At the DFT-PBEsol level, Ti migration along the Σ5 (310)[001] symmetric tilt grain boundary in fcc Al (remark: the same calculation in r2SCAN missed its lab check; may depend on the cell's width) shows a migration barrier of the pair of substitutional Ti and a vacancy on Al sites (along [1-30]) of 1.16 eV.